Calculated properties

Formula & Space group & System & Method & Remark & Result \\
\hline
Sr$_{4}$BiSbO (110) & I4mm & terminated by half a layer of Sr over Sr$_{2}$BiSbO & r2SCAN+rVV10 & - & surface energy 0.75 J/m2 \\
CdZn$_{4}$S$_{5}$ & P3m1 & Zn-site Li (LiZn), 1b site (1/3, 2/3, 0.1), under the growth conditions most favorable for the defect & r2SCAN with HSE06 band edges & further charges may be stable & formation energy with Fermi level in mid gap -0.23 eV \\
corundum (aluminium oxide) & - & pair made of Al-site La and the Al vacancy (LaAl–VAl) & PBE0 & La_Al–v_Al(0) can rearrange into a lower defect; the host may rearrange around La_Al–v_Al(0); La_Al–v_Al can rearrange into a lower defect & transition level above valence band (0/-1) 2.44 eV \\
silver(I) fluorosulfate & P2$_{1}$ & F-on-O antisite defect (FO), on the 2a site, fractional coordinates 0.06, 0.27, 0.75 & r2SCAN with HSE06 band edges & - & zero phonon line (electron capture at charge 0) 2.50 eV; relaxation energy (electron capture at charge 0) 1.24 eV; mean phonon energy (electron capture at charge 0) 58 meV; classical barrier to nonradiative capture (electron capture at charge 0) 0.32 eV; emission peak if radiative (electron capture at charge 0) 1.25 eV; emission width at 300 K (electron capture at charge 0) 0.70 eV \\
Sc$_{0.2}$In$_{1.8}$Si$_{2}$O$_{7}$ & C2/m & configurationally random alloy & HSE & - & theoretical band gap with spin-orbit coupling 4.89 eV; theoretical least direct gap 4.91 eV; theoretical gap bowing 0.40 eV \\
digallium pentatelluride (110) & I4/m & terminated by half a layer of Te over Te and Te, from the bulk band edges & HSE & - & ionization energy 5.39 eV \\
AlSiSe$_{3}$ (10$\bar{1}$2) & P$\bar{3}$1m & terminated by half a layer of Se over half a layer of Se, AlSi, half a layer of Se and 2 Se, from the bulk band edges & r2SCAN+rVV10 & - & ionization energy 6.11 eV \\
wurtzite-derived Mg$_{2}$SbN$_{3}$ & - & Sb vacancy (VSb) & r2SCAN with HSE06 band edges & - & transition level above valence band (+3/+2) 0.35 eV; transition level below conduction band (+3/+2) 2.35 eV; transition level above valence band (+2/+1) 0.84 eV; transition level below conduction band (+2/+1) 1.87 eV; transition level above valence band (+1/-1) 2.25 eV; transition level below conduction band (+1/-1) 0.45 eV \\